| Crystal | Space group | Theory | Linear thermal expansion coefficient αc at 300 K calculated with a machine learning interatomic potential [×10⁻⁶ K⁻¹] |
|---|---|---|---|
| Ni2Si5P7 | #44 | a learned potential, quasi-harmonic to first order, on a structure that the potential relaxed and DFT didn't | 5.3 |
| Ir3ZnGa2 | #123 | a learned potential, quasi-harmonic to first order, on a structure that the potential relaxed and DFT didn't | 9.3 |